We ran harmonic transition-state theory on r²SCAN+rVV10//rev-vdW-DF2 on bond scission in CCHCHCHC* to give CHCHCHC* and a carbon adatom on the Ru/Si-terminated (110) facet of RuSi in its CsCl-type phase (remark: the same calculation in rev-vdW-DF2 missed its lab check on barriers) and found that its log10 kf(200 °C) in s⁻¹ is -5.1, its log10 kf(300 °C) in s⁻¹ is -2.0, its log10 kf(400 °C) in s⁻¹ is 0.2 and its 300 °C reverse rate constant per site at unit coverages, log10(k/s⁻¹) is 3.1.
We ran harmonic transition-state theory on rev-vdW-DF2 on the formation of CH3C(O)CHC(CH2)O* + OH* from acac* + O* on the Cu(111) facet (acac: acetylacetonate) (remark: this method missed its lab check on barriers; a lower minimum lies just before the saddle) and found that its log10 of the forward rate constant in site⁻¹ s⁻¹ at 200 °C and unit coverages is 7.9, its log10 of the forward rate constant in site⁻¹ s⁻¹ at 300 °C and unit coverages is 8.5 and its log10 of the forward rate constant in site⁻¹ s⁻¹ at 400 °C and unit coverages is 9.0.
We ran harmonic transition-state theory on optB88-vdW//rev-vdW-DF2 on the transfer of one CH3C(O)CC(CH3)O ligand from adsorbed Rh(CH3C(O)CC(CH3)O)(CO)2 onto the Al/Rh-terminated RhAl(110) surface to leave adsorbed Rh(CO)2 (remark: the same calculation in rev-vdW-DF2 missed its lab check on barriers) and found that its log10 kf(200 °C) in s⁻¹ is 11.8, its log10 kf(300 °C) in s⁻¹ is 11.9, its log10 kf(400 °C) in s⁻¹ is 11.9 and its 300 °C reverse rate constant per site at unit coverages, log10(k/s⁻¹) is 7.3.
We ran harmonic transition-state theory on optB88-vdW//rev-vdW-DF2 on CH3O* → HCHO* + H* on the Si-terminated NbSi2(10-12) surface (remark: the same calculation in rev-vdW-DF2 missed its lab check on barriers) and found that its log10 kf(200 °C) in s⁻¹ is -3.5, its log10 kf(300 °C) in s⁻¹ is -0.8 and its log10 kf(400 °C) in s⁻¹ is 1.2.
We ran harmonic transition-state theory on rev-vdW-DF2 on the reaction CH2CH(CH2)O* → CH2CHCH2* + O* on Mo(321) (remark: this method missed its lab check on barriers) and found that its log10 kf(200 °C) in s⁻¹ is 11.5, its log10 kf(300 °C) in s⁻¹ is 11.8, its log10 kf(400 °C) in s⁻¹ is 12.1 and its 300 °C reverse rate constant per site at unit coverages, log10(k/s⁻¹) is -3.4.
We ran harmonic transition-state theory on optB88-vdW//rev-vdW-DF2 on H loss from cyclo[C(CH2CH3)CCHCHCH]* to the surface, giving cyclo[C(CHCH3)CCHCHCH]* + H*, on Ru(10-15) (remark: the same calculation in rev-vdW-DF2 missed its lab check on barriers) and found that its log10 kf(200 °C) in s⁻¹ is 8.5, its log10 kf(300 °C) in s⁻¹ is 9.2, its log10 kf(400 °C) in s⁻¹ is 9.8 and its 300 °C reverse rate constant per site at unit coverages, log10(k/s⁻¹) is 5.8.
When the Cl-transfer step from adsorbed SiCl2CH3 to the Ir(111) surface, SiCl2CH3* → SiClCH3* + Cl* is calculated with harmonic transition-state theory on optB88-vdW//rev-vdW-DF2 (remark: the same calculation in rev-vdW-DF2 missed its lab check on barriers), the log10 kf(200 °C) in s⁻¹ is 8.4, the log10 kf(300 °C) in s⁻¹ is 9.1, the log10 kf(400 °C) in s⁻¹ is 9.6 and the 300 °C reverse rate constant per site at unit coverages, log10(k/s⁻¹) is 6.6.
When Ta(NH)I2* + H* → Ta(NH)I* + HI* on the N-terminated ε-TaN(10-11) surface is calculated with harmonic transition-state theory on rev-vdW-DF2 (remark: this method missed its lab check on barriers; no saddle, and the path may rise further), the log10 of the forward rate constant in site⁻¹ s⁻¹ at 200 °C and unit coverages is -16.2, the log10 of the forward rate constant in site⁻¹ s⁻¹ at 300 °C and unit coverages is -11.2, the log10 of the forward rate constant in site⁻¹ s⁻¹ at 400 °C and unit coverages is -7.7 and the 300 °C reverse rate constant per site at unit coverages, log10(k/s⁻¹) is 9.3.
We ran harmonic transition-state theory on rev-vdW-DF2 on SiHF2* → SiHF* + F* on the Si-terminated NiSi2(111) surface (remark: this method missed its lab check on barriers) and found that its log10 kf(200 °C) in s⁻¹ is 2.7, its log10 kf(300 °C) in s⁻¹ is 4.4, its log10 kf(400 °C) in s⁻¹ is 5.5 and its 300 °C reverse rate constant per site at unit coverages, log10(k/s⁻¹) is 5.5.
We ran harmonic transition-state theory on optB88-vdW//rev-vdW-DF2 on the surface reaction C2H6(ads) → 2 CH3(ads) on the Si-terminated (210) face of HfSi (lattice parameters b < c < a) (remark: the same calculation in rev-vdW-DF2 missed its lab check on barriers) and found that its log10 kf(200 °C) in s⁻¹ is -14.3, its log10 kf(300 °C) in s⁻¹ is -9.7, its log10 kf(400 °C) in s⁻¹ is -6.4, its 300 °C reverse rate constant per site at unit coverages, log10(k/s⁻¹) is -2.3 and its log₁₀ of the surface reaction probability per collision from the gas phase at 300 °C is -20.9.
When the reaction Rh(CH2CHCH2)2* + O* → Rh(CH2CHCH2)* + CH2CH(CH2)O* on the Rh(211) surface is calculated with harmonic transition-state theory on rev-vdW-DF2 (remark: this method missed its lab check on barriers; the path may rise further; a much lower path may exist; only an estimate, as no saddle converged), the log10 of the forward rate constant in site⁻¹ s⁻¹ at 200 °C and unit coverages is -13.3, the log10 of the forward rate constant in site⁻¹ s⁻¹ at 300 °C and unit coverages is -8.7, the log10 of the forward rate constant in site⁻¹ s⁻¹ at 400 °C and unit coverages is -5.5 and the 300 °C reverse rate constant per site at unit coverages, log10(k/s⁻¹) is -0.5.
We ran harmonic transition-state theory on RPBE//rev-vdW-DF2 on the elementary step Mo(CO)5* + * → Mo(CO)4* + CO* on tetragonal MoSi2(112) with Si termination and found that its log10 kf(200 °C) in s⁻¹ is 5.5, its log10 kf(300 °C) in s⁻¹ is 6.6, its log10 kf(400 °C) in s⁻¹ is 7.4 and its 300 °C reverse rate constant per site at unit coverages, log10(k/s⁻¹) is 9.0.
When the surface reaction AlHBr_ads → AlH_ads + Br_ads on single-crystal W(110) is calculated with harmonic transition-state theory on r²SCAN+rVV10//rev-vdW-DF2 (remark: the same calculation in rev-vdW-DF2 missed its lab check on barriers), the log10 kf(200 °C) in s⁻¹ is 8.7, the log10 kf(300 °C) in s⁻¹ is 9.3, the log10 kf(400 °C) in s⁻¹ is 9.7 and the 300 °C reverse rate constant per site at unit coverages, log10(k/s⁻¹) is 7.8.
We ran harmonic transition-state theory on rev-vdW-DF2 on CH2CH* → CH2C* + H* on the Si-terminated TaSi2(10-12) surface (remark: this method missed its lab check on barriers) and found that its log10 kf(200 °C) in s⁻¹ is 6.0, its log10 kf(300 °C) in s⁻¹ is 7.3, its log10 kf(400 °C) in s⁻¹ is 8.2 and its 300 °C reverse rate constant per site at unit coverages, log10(k/s⁻¹) is 5.4.
When the splitting of CHCHCHC* into CHCHC* and CH* on the (010) face of NiSi terminated by nickel and silicon (b the shortest axis, c the longest) is calculated with harmonic transition-state theory on r²SCAN+rVV10//rev-vdW-DF2 (remark: the same calculation in rev-vdW-DF2 missed its lab check on barriers; the surface itself rearranges), the log10 kf(200 °C) in s⁻¹ is -6.1, the log10 kf(300 °C) in s⁻¹ is -2.7, the log10 kf(400 °C) in s⁻¹ is -0.4 and the 300 °C reverse rate constant per site at unit coverages, log10(k/s⁻¹) is -3.9.
We ran harmonic transition-state theory on RPBE//rev-vdW-DF2 on the dissociation step CHNH(a) → CH(a) + NH(a) on the Si-terminated C49-TiSi2(021) slab (bulk cell with a < c < b) and found that its log10 kf(200 °C) in s⁻¹ is 5.0, its log10 kf(300 °C) in s⁻¹ is 6.4, its log10 kf(400 °C) in s⁻¹ is 7.4 and its 300 °C reverse rate constant per site at unit coverages, log10(k/s⁻¹) is -3.3.